Simulation summary

MgZn7Se8 in F-43m, Pt on Zn's site, an ordered alloy, on the 4b site with 4 Se neighbours at a mean 2.47 Å | DD-RSH-CAM | d_NN(Pt–Se) at q = +1 2.47 Å | displacement of Pt from the lattice site in charge state +1 0.03 Å | d_NN(Pt–Se) at q = 0 2.50 Å | displacement of Pt from the lattice site in charge state 0 0.18 Å | d_NN(Pt–Se) at q = -1 2.49 Å | displacement of Pt from the lattice site in charge state -1 0.13 Å